Computed values

Cr (chromium) (space group Pm-3n), substitutional copper (Cu_{Cr}) (12-fold site), 1 in 32 by r²SCAN+rVV10 -> density of states within about 0.4 eV of the Fermi energy 0.761 states/eV per atom
Ta2CN (space group P-6m2), substitutional titanium on the tantalum site (Ti_{Ta}) (site 1 of 4), 12.5% Ti by r2SCAN meta-GGA -> density of states within about 0.4 eV of the Fermi energy 0.401 states/eV per atom, near-E_F spin polarization -8.84 %, cell spin magnetic moment 3.157 μ_B, largest on-site spin moment 0.594 μ_B
Cu2Ni3Pd2 (space group Cm) by DFT (PBEsol) -> density of states within about 0.4 eV of the Fermi energy 1.301 states/eV per atom, near-E_F spin polarization -44.84 %, largest on-site spin moment 0.614 μ_B, ΔH_mix relative to Cu2Pd5 (C2/m) and Cu2Ni5 (C2/m) 22.78 meV per atom
Nb5Si3 (pentaniobium trisilicide) (space group Fmmm), substitutional titanium on the niobium site (Ti_{Nb}) (11-fold site), 1 in 20 by HSE06 hybrid DFT -> density of states within about 0.4 eV of the Fermi energy 0.300 states/eV per atom
Ta2CSeTe (space group P3m1), substitutional phosphorus on the carbon site (P_{C}), 1 in 7 by DFT-LDA -> density of states within about 0.4 eV of the Fermi energy 0.259 states/eV per atom
Ni6Au2Sn7Pb5 (space group Pm) by r2SCAN meta-GGA -> density of states within about 0.4 eV of the Fermi energy 0.408 states/eV per atom, ΔH_mix relative to Ni3AuSn6 (R-3m) and Ni3AuPb6 (R-3m) 18.56 meV per atom
fcc palladium, substitutional copper (Cu_{Pd}), 1 in 27 by WC -> density of states within about 0.4 eV of the Fermi energy 1.720 states/eV per atom
ScIr6Si4 (space group P-6m2) by OFR2 -> density of states within about 0.4 eV of the Fermi energy 0.348 states/eV per atom
V2Ru3Ir3 (space group Pm) by SCAN+rVV10 -> density of states within about 0.4 eV of the Fermi energy 0.929 states/eV per atom
Cu2PdSiTe4 (space group I-42m), neutral Cu-on-Si antisite, 32-atom cell by TM -> density of states within about 0.4 eV of the Fermi energy 0.591 states/eV per atom
Ti3NiGe2Si2 (space group Pm), substitutional molybdenum on the titanium site (Mo_{Ti}) (6-fold site), 1 in 12 by r2SCAN meta-GGA -> density of states within about 0.4 eV of the Fermi energy 0.520 states/eV per atom
CuMo7N8 (space group P3m1), far pair by HSE06 hybrid DFT -> density of states within about 0.4 eV of the Fermi energy 0.315 states/eV per atom